First-principles data

1. Hf3C2Sb (space group P63/mmc), -0.75% biaxial strain parallel to (0001): PBEsol atomic volume 15.1 Å³/atom
2. Lu3ScSb4 (space group Pm-3m), uniaxially strained by +1.5% along [111]: PBEsol atomic volume 26.5 Å³/atom
3. TiPt3Au2 (space group Cmmm): PBEsol atomic volume 15.5 Å³/atom
4. LaScAl2O6 (space group P4/mmm): CHGNet 0.3.0 (machine-learned potential) atomic volume 10.3 Å³/atom
5. Na4In4Po3Te (space group Cm): PBEsol atomic volume 32.7 Å³/atom
6. Mg6SnAl (space group P4/mmm), +0.5% biaxial strain in the (100) plane: vdW-DF2 atomic volume 22.9 Å³/atom
7. Hg2BeSeTe2 (space group P3m1): PET-MAD-S 1.6 (machine-learned potential) atomic volume 29.3 Å³/atom
8. SnPtS4 (space group P-4m2), uniaxially strained by +3% along [001]: HSE06 atomic volume 22.2 Å³/atom